First-principles data

Within r²SCAN, Hf6Al7 in R-3m is found to have a magnetic moment per atom of 0.00 Bohr magnetons per atom.